DFT results

According to r2SCAN meta-GGA, SrPd4Au8 (space group I4/mmm) has a real part of the dielectric function at 633 nm of -3.8 and an ε2 at 633 nm of 14.
At the r2SCAN meta-GGA level, Sc5Te3 (space group P63/mcm) shows a minimum Sc–Te interatomic distance of 2.87 Å and a closest Sc–Sc contact distance of 2.90 Å.
According to r2SCAN meta-GGA, LiIn5O8 (space group No. 216) has an indium 5s occupation number per atom of 0.6, an indium 5s band centre (filled states only, valence band top at zero) of -4.36 eV, an indium 5p occupation number per atom of 0.7, an indium 5p band centre (filled states only, valence band top at zero) of -2.71 eV, an oxygen 2p occupation number per atom of 5.0 and an oxygen 2p band centre (filled states only, valence band top at zero) of -1.82 eV.
According to HSE06 hybrid DFT, Na3ScRh2O6 (space group No. 12) has a calculated Eg of 3.51 eV.
According to r2SCAN+rVV10, Sr2AgPbCl8 (space group P-1) has an electron effective mass m* of 14.00 m_0.
According to r2SCAN+rVV10, La4IrPS2 (space group No. 10) has a CIE L* of 63, an a* value of -4, a CIELAB b* of -5 and a CIELAB chroma of 7.
According to r2SCAN meta-GGA, CoRhPd4 (space group No. 12) has a formation energy per atom of 0.06 eV atom⁻¹.
At the r2SCAN meta-GGA level, Hf3Zr2TaN6 (space group No. 12) shows an average net Bader charge per Hf atom of 2.12 e, an average net Bader charge per Zr atom of 1.91 e, an average net Bader charge per Ta atom of 1.75 e and an average net Bader charge per N atom of -1.99 e.